Calculated properties

Calculations on UIrGe2 in #71 with DFT (PBE) yield a maximum local moment m_max of 2.19 μB, a magnetic polarization J of 0.13 T, a magnitude of the spin polarisation P at the Fermi energy of 60 % and a min(E_non-FM) − EFM of -18 meV per magnetic atom.